Calculated properties

Calculations on the H-Y pair (H_i–Y_Zr) in m-ZrO2 (charge 0, atom: Y with 7 O at 2.16 to 2.36 Å and 1 H at 2.73 Å, part of the defect) with HSE06 ΔSCF on r2SCAN geometries (remark: such values missed their lab check, which had only other elements) yield an Y 3d core-level binding energy shift relative to substitutional Y on the Zr site in charge state -1 of 0.39 eV.